Simulation summary

With r2SCAN+rVV10, we obtain for the reaction Al-O + H2 → Al-H + H-O of one molecule with one Al-O bond in vitreous HfAl2O5 (at one 1.79 Å bond picked as typical, with the attacked Al bonded to 4 O, and the leaving O to 2 Al and 2 Hf at angles of 107°, 109° and 110° to the bond) (remark: a learned potential made the glass; other bonds change too; the attacked bond doesn't fully break) a zero-point energy (ZPE) contribution to the transition state energy, referenced to the isolated molecule and the empty glass of 0.17 eV and a ZPVE contribution to the reaction energy ΔEr (w.r.t. the gas-phase reactant and guest-free glass) of 0.28 eV. With r2SCAN+rVV10, we obtain for the reaction PH3(g) → PH2* + H* (dissociative adsorption) at two neighbouring top atoms (bare C and bare C) on otherwise H-covered diamond(111) (0.88 nm² cell) (remark: a structure isn't fully relaxed; its electronic state is in doubt) a zero-point energy correction to the transition-state energy relative to the separated reactants of 0.00 eV, a zero-point energy correction to the adsorption energy before reaction of 0.04 eV and a ΔZPE of reaction (separated reactants → product) of 0.23 eV. Calculations on the reaction Si-O + HCl → Si-Cl + H-O of one molecule with one Si-O bond in BPSG oxide with atomic ratios B/Si = 3/14 and P/Si = 2/14 (simulation cell Si28B6P4O75) (at one 1.6 Å bond picked as typical, with the attacked Si bonded to 4 O, and the leaving O to 2 Si at an angle of 138° to the bond) with r2SCAN+rVV10 (remark: the glass is a bond-switching model; rough, as the saddle's unstable mode wasn't resolved; the attacked bond doesn't fully break) yield a zero-point energy (ZPE) contribution to the transition state energy, referenced to the isolated molecule and the empty glass of 0.06 eV. With r2SCAN+rVV10, we obtain for the reaction Si-OH + CH3OH → Si-OCH3 + H2O of one molecule with one Si-OH bond in OH-containing amorphous SiO2 (OH/Si molar ratio 1/6, cell composition Si36O75H6) (at one 1.61 Å bond picked as typical, with the attacked Si bonded to 4 O, and the leaving O to 1 H and 1 Si at an angle of 127° to the bond) (remark: the glass is a bond-switching model; the highest of 2 saddles; a higher saddle may lie on the way) a zero-point energy (ZPE) contribution to the transition state energy, referenced to the isolated molecule and the empty glass of -0.01 eV.